{"compound": "neutral Zr atom interacting with a neutral Rh atom in vacuum", "system": "lowest electronic state found, spin-unrestricted", "method": "scalar-relativistic ωB97M-V", "remark": "unlike r2SCAN's", "N↑ − N↓ at 0.45 Å separation": 1, "N↑ − N↓ at 0.5 Å separation": 1}